First-principles data

Q: What does DFT-r2SCAN give for PbBi$_{3}$O$_{8}$ (space group No. 5)?
A: The calculated density is 9.42 g cm⁻³, the E$_{hull}$ (compound itself excluded from the hull) is 97 meV atom⁻¹ and the cohesive energy is 3.67 eV per atom.

Q: What does DFT-r2SCAN give for BaSnS$_{3}$ (space group No. 62)?
A: The calculated density is 4.70 g cm⁻³, the E$_{hull}$ (compound itself excluded from the hull) is 3 meV atom⁻¹ and the cohesive energy is 4.16 eV per atom.
In the lab, BaSnS3 (monoclinic) shows a density of 4.14 g/cm³ (experimental).